- amorphous phase of In-Ga-Zn-O with 3:2:1 cation stoichiometry, O atom (bonded to 4 In; to 3 In without the defect; 2.81 Å from the defect) at an O vacancy holding one H (charge -1; as H on metal; the missing O was bonded to 2 In, 1 Ga and 1 Zn; nearest metals Ga at 1.9 Å, Zn at 2.1 Å, In at 2.2 Å, In at 2.4 Å and In at 3.6 Å): r2SCAN (remark: not checked against measurements; a learned potential made the glass; it may ionize in a larger cell; metals trap two of the electrons, and in HSE06 such forms are almost never as stable as charge +1; without the cell's charged background, about 0.2 eV higher per unit of positive charge; with the core hole its sign may differ) initial-state O 1s core-level binding energy shift relative to the O average in the defect-free film 0.42 eV, O 1s binding energy shift in the initial-state approximation, relative to the same atom without the defect 0.46 eV
- bare ZrN(100) surface, ordered monolayer of the amine C18H39N (R-NH2 → RNH2*, R = octadecyl), 3.18 molecules/nm², 1 per cell: BEEF-vdW on rev-vdW-DF2 geometries (remark: this kind of calculation missed its lab check; such changes were mostly too negative; its size may be too small, as electrons can leak through the layer) work-function modification Δϕ due to the coating -0.81 eV
- CF2 on GaN(10-10) with every top Ga capped by one OH and every top N capped by one H, coverage 1.01 per nm², reacted: CHOF2 (with OH from the surface, on Ga): r2SCAN+rVV10 (remark: not checked against measurements; other products may be lower) ΔE_ads, reactive, from the gas phase (exothermic < 0) -2.27 eV
- MgO (Fm-3m), F on O's site next to Ga on Mg's site, charge +1, spin 1/2, about C4v symmetry, nucleus: F with 5 Mg at 1.95 to 2.21 Å, part of the defect, 2.55 Å from the atom with the most spin: HSE06 (remark: this charge is never the stable one; in a test radical the isotropic part was over 25% off the all-electron value) a_iso(¹⁹F) 1023 MHz, anisotropic ¹⁹F hyperfine constant b (A∥ = a + 2b) 76.1 MHz